Computed values

An isolated sheet of tungsten ditelluride was studied in DFT-PBEsol, where its average in-plane Young's modulus of the sheet equals 95.86 N/m.